Computed values

crystal	space group	system	method	remark	result
TiSrF5	C2/c	neutral F self-interstitial, periodic cell with 28 atoms	r2SCAN+rVV10	-	net magnetic moment of the simulation cell (spin only) 3 Bohr magnetons; largest local magnetic moment (spin contribution) 0.693 Bohr magnetons
PtCo2Rh	I-4m2	(100) surface plane, 5.5 Å thick	HSE	-	WF 4.46 eV
ZnCdMgSeS2	C2	-	GGA-PBEsol	-	longitudinal wave speed c_L in a polycrystal 4.630 km s⁻¹; polycrystalline transverse sound velocity 2.212 km s⁻¹; Debye temperature (elastic) 259.8 K
PtCs2P2	C2/c	Se-for-P substitution, 1 in every 12 substituted	SOGGA11	doubtful: it includes the strain energy of another functional's geometry	energy of substitution -0.06 eV
InAu2Ni	P4/mmm	neutral Ni-site vacancy, periodic cell with 32 atoms	r²SCAN	-	density of states within about 0.4 eV of the Fermi energy 0.435 states/eV per atom
Al5AgNi4	P4/mmm	(101) surface plane, 11.3 Å thick	PET-OMat-S (machine-learned potential)	-	γ_surf 1.85 J m⁻²
double perovskite WCoBa2O6	-	Sb-for-Co substitution, 1 in every 4 substituted	r²SCAN	-	unit cell dimension a 8.209 angstrom; ⟨d_NN⟩ (dopant site, 6-fold coordination) 2.166 angstrom; volumetric strain based on volume per atom 4.493 %
ZnCd2Se3	Cmc2_1	-	GGA-PBEsol	-	volume per atom 26.0 Å^3/atom
In2Au3PdNi3	Cm	-	r²SCAN	-	polycrystalline transverse sound velocity 1.497 km s⁻¹; Debye temperature (elastic) 203.2 K
Co13Rh3	P-6m2	Mn-for-Rh substitution (site 1 of 2), 1 in every 9 substituted	r²SCAN	-	density of states within about 0.4 eV of the Fermi energy 0.792 states/eV per atom; spin polarisation in the vicinity of the Fermi level -63.61 %; net magnetic moment of the simulation cell (spin only) 83.8 Bohr magnetons; largest local magnetic moment (spin contribution) 3.558 Bohr magnetons
ZnCo2Sc3	P4/mmm	(101) surface plane, 8.9 Å thick	MACE-MPA-0 (machine-learned potential)	-	γ_surf 1.74 J m⁻²
Au2SbF8	C2/m	two-dimensional crystal, 1 layer thick	r2SCAN+D3(BJ)	doubtful	WF 8.17 eV
Ti2TaB6	P6/mmm	C substituting for B, 1 in 18	HSE	-	density of states within about 0.4 eV of the Fermi energy 0.197 states/eV per atom
ZnTaTiC	R3m	-	r²SCAN	-	density of states within about 0.2 eV of the Fermi energy 0.581 states/eV per atom; mean magnitude of the group velocity on the Fermi surface 3.374 10⁵ m/s
SrOsO3	C2/m	(001) surface, 8.2 Å film	r²SCAN	-	IP 4.21 eV
15R-zinc sulfide	-	Sb-for-Zn substitution (site 2 of 5), Sb doping level: 5%	BEEF-vdW	-	net magnetic moment of the simulation cell (spin only) 0.926 Bohr magnetons; largest local magnetic moment (spin contribution) 0.227 Bohr magnetons